Simulation summary

CaCrO2 [P4/mmm] was studied in SCAN (remark: not the ground state), where its DOS within ~0.2 eV of E_F equals 0.201 states/eV per atom, its average v_F equals 4.184 10⁵ m/s, its degree of spin polarisation around E_F equals 16.95 % and its maximum local spin moment equals 3.033 μ_B.
Within r²SCAN, Sc6AlGaO2 [Fmmm] (ε_[010] = -1.5%, uniaxial) is found to have a maximum distance from Ga to its first-shell neighbors of 3.299 Å and a ⟨ε_⊥⟩ of 0.416 %.
In2Al4As5P [P3m1] was studied in PET-MAD-S 1.6 (machine-learned potential), where its average volume per atom equals 24.3 Å3/atom.
Within RPA@r2SCAN, Mo2CrRuN4 [P3m1] (P3m1-ordered, unlike-pair fraction 9%) is found to have an energy per atom referenced to the P-3m1-ordered phase with 18% unlike pairs of 85.99 meV atom⁻¹.
BeHgPbSe4 [Ama2] was studied in TM (remark: doubtful: it includes the strain energy of another functional's geometry), where its E_form equals -0.23 eV atom⁻¹.
MoAsF6 [R-3] was studied in r²SCAN, where its E_form equals -2.29 eV atom⁻¹.
Li3VO4 [I-42m] was studied in RPA@r2SCAN (remark: doubtful: it includes the strain energy of another functional's geometry), where its E_form equals -2.46 eV atom⁻¹.
Within GAM, Mn3Fe3Pt2Ni2 [P4mm] (under 1.5 GPa pressure) is found to have a DOS within ~0.2 eV of E_F of 0.658 states/eV per atom, a degree of spin polarisation around E_F of -38.57 % and a maximum local spin moment of 3.789 μ_B.
Cr3Hf4 [I4/mmm] was studied in optPBE-vdW (remark: doubtful: it includes the strain energy of another functional's geometry), where its E_form equals 0.18 eV atom⁻¹.
MgPb3Se2Te2 [R3m] was studied in HSE, where its average volume per atom equals 29.7 Å3/atom.
Within HSE, Ga2S3 [I41md] (+2% strain along the [001] axis, no transverse cell relaxation) is found to have a mean NN distance of 2.252 Å, a distance from sulfur to the closest atom in its first coordination shell of 2.218 Å and a maximum distance from S to its first-shell neighbors of 2.348 Å.
Within r²SCAN, AgTiSnS4 [Imma] (ε_[001] = +1%, uniaxial) is found to have an average volume per atom of 21.4 Å3/atom.